First-principles data

K$_{2}$Cu$_{3}$Br$_{5}$ (C2/m)
functional: r2SCAN meta-GGA
remark: doubtful
hole effective mass (harmonic mean over directions): 2.092 m₀

SrBi$_{2}$O$_{6}$ (P$\bar{3}$1m), +3% uniaxial strain along [11-20]
functional: DD-r²SCANH
computed E$_{gap}$: 3.3 eV
observed: unstrained SrBi2O6 (P-31m): optical gap = 2.0 eV (diffuse reflectance)

monoclinic C<sub>2</sub>MnSc<sub>2</sub> (C2/m)
functional: r2SCAN meta-GGA
remark: doubtful: two programs disagree under PBEsol
reflectance at 589 nm: 38.31 %
k at 589 nm: 1.924

SrPb$_{2}$SnTe$_{3}$S (Pm)
functional: r2SCAN meta-GGA
electron band mass: 0.34 m₀

Li2ThAs2 (P-3m1)
functional: r2SCAN meta-GGA
computed E$_{g}$ (direct): 1.662 eV

YGa (Cmcm)
functional: r2SCAN meta-GGA
electronic DOS in a window of about ±0.2 eV centered on the Fermi energy: 0.755 states/eV per atom
mean Fermi velocity ⟨v$_{F}$⟩: 3.034 10⁵ m/s
shear modulus (VRH average): 49.09 GPa
E$_{VRH}$: 120.0 GPa
ν$_{H}$: 0.222
longitudinal sound speed in the polycrystalline material: 4.993 km s⁻¹

CuPtAgAl (F$\bar{4}$3m)
functional: DFT-LDA
computed E$_{gap}$: 0.0 eV

Ce2STeH2 (P-3m1)
functional: SevenNet-l3i5 (machine-learned potential)
shear modulus (VRH average): 34.85 GPa
E$_{VRH}$: 89.82 GPa
C11: 125.2 GPa
C12: 48.52 GPa
C13: 53.51 GPa
C33: 85.08 GPa

VPt3Se6Te2 (P3m1)
functional: r2SCAN meta-GGA
spin polarization around the Fermi energy: 52.64 %
largest single-site spin moment (m$_{max}$): 1.870 μB

Ge6S2SeTe3 (C2/m)
functional: TM
remark: doubtful: the gap is so narrow that the bands may be inverted
electron band mass: 0.09 m₀

Fe4CoNi3 (Fmm2)
functional: MEAM (force field)
remark: not the ground state
bulk modulus B$_{0}$: 183 GPa

bcc elemental iron, +2% biaxial strain in the (110) plane
functional: DFT-LDA
magnetic moment: 2.0 μB/atom
observed: unstrained Fe (Im-3m): saturation moment per atom = 2.22 μB (ground state)

Hf$_{4}$Mn$_{2}$Fe$_{3}$Co$_{3}$ (R$\bar{3}$m)
functional: DFT (PBEsol)
remark: without LO-TO splitting
maximum zone-center phonon frequency (no LO-TO splitting): 342 cm^-1

Pb$_{3}$BeSSe$_{3}$ (Cm)
functional: DFT (PBEsol)
electron band mass: 0.40 m₀

alpha-YPS, -1% uniaxial strain along [001]
functional: r2SCAN meta-GGA
remark: without LO-TO splitting
maximum zone-center phonon frequency (no LO-TO splitting): 1045 cm^-1

BaBiF$_{6}$ (R$\bar{3}$m), at 4 GPa
functional: DFT (PBEsol)
computed E$_{gap}$: 0.0 eV